Calculated properties

## SiH₂Cl₂ on fluorinated MgO(111) (13.1 bridging F/nm²), 1.09 intact molecules per nm²
r²SCAN+rVV10 results
shortest nonbonded distance from adsorbate Cl to surface Mg: 3.90 Å
largest change in Si-H bond length on adsorption: -0.001 Å
largest change in Si-Cl bond length on adsorption: 0.001 Å

## dimerized Si(100)-(2×1) with one NH₂ at the same end of every dimer in the row and one H at the opposite end, etch step (*Si)2(*SiH)Si(NH2) + HCl(g) → (*Si)2SiCl(NH2) + *SiH2 (HCl breaking the Si-Si dimer bond), in-plane cell area of 1.18 nm²
transition-state theory on HSE06-D3(BJ)//r²SCAN+rVV10 with a ωB97M-V cluster correction results
remark: r2SCAN+rVV10 missed its lab check on barriers; a higher saddle may lie on the way
log10 of the rate of crossing the barrier in s⁻¹ (from the gas at 1 Torr, per free site, 250 °C): -4.5
log10 of the rate of crossing the barrier in s⁻¹ (from the gas at 1 Torr, per free site, 600 °C): -1.4

## amorphous In-Zn oxide (In:Zn = 1:5), O atom (bonded to 2 In and 2 Zn; 3.15 Å from the defect) at an O vacancy (charge 0; the missing O was bonded to 4 Zn; nearest metals Zn at 1.6 Å, Zn at 1.8 Å, Zn at 1.8 Å, Zn at 2.2 Å and Zn at 2.7 Å)
HSE06 on r²SCAN geometries results
remark: such values missed their lab check; a learned potential made the glass; it may ionize in a larger cell
quadrupole coupling C_Q of ¹⁷O: -3.02 MHz

## otherwise adsorbate-free β2(2×4) InAs(001), reaction PH3(g) + Cl* → PH2* + HCl(g) (exchange with a surface group; the molecule's H atom bonds to the surface group's Cl atom, and the rest of the molecule stays on the surface) at a surface In atom at the trench's edge, adjacent As-H group, surface supercell of 2.96 nm²
rev-vdW-DF2//r²SCAN+rVV10 results
remark: not checked against measurements; the saddle may be that of another motion
activation barrier (from the adsorbed state): 1.18 eV
transition-state energy (relative to the separated reactants): 0.52 eV
reverse barrier (from the adsorbed products): 0.01 eV
overall barrier (largest rise from any state to a later one, desorption included): 1.69 eV

## gas-phase electron-impact dissociative ionization WOCl₄(AsH₃) + e⁻ → O⁺ + WCl₄(AsH₃) + 2e⁻
CCSD(T)//ωB97X-D3(BJ) results
remark: not checked against measurements; some of this molecule's thresholds have a large triples correction
thermochemical threshold energy at 0 K: 19.39 eV

## gaseous InH(NH2), name: amidohydridoindium
binary-encounter-Bethe (BEB) theory on G0W0 levels//ωB97X-D3(BJ) results
remark: not checked against measurements
electron-impact ionization rate coefficient (Maxwellian electrons, kT = 2 eV): 5.5e-16 m³/s
electron-impact ionization rate coefficient (Maxwellian electrons, kT = 3 eV): 3.2e-15 m³/s
electron-impact ionization rate coefficient (Maxwellian electrons, kT = 5 eV): 1.6e-14 m³/s
electron-impact ionization rate coefficient (Maxwellian electrons, kT = 10 eV): 6.5e-14 m³/s

## S vacancy with added Cl near the interface of amorphous Al₂O₃ on monolayer MoS₂, defect depth 1.5 Å from interface 1, host monolayer MoS₂
r²SCAN+rVV10 results
remark: one site in one model; shallow levels aren't counted
stable charge with the Fermi level at the VBM of monolayer MoS2: 1 e
stable charge with the Fermi level at the CBM of monolayer MoS2: 0.00 e

## the second intermediate in the aqueous cleavage of the Zr-O bond of Zr(OSiH3)2(OH)-OSiH3 (a cluster model of a silicate of Zr) by F⁻, 3 further explicit waters, etchant at 1 mol/L, a path on which the metal first binds the new group; at this point: with the bond whole and a new group other than water on the metal
ωB97M-V/SMD//B3LYP-D4 results
Zr-O Wiberg bond order (bond to the leaving group): 0.27
intrinsic atomic orbital charge on the central Zr: 1.71 e
intrinsic atomic orbital charge on the leaving O: -0.86 e
Zr-F Wiberg bond order (new bond): 0.59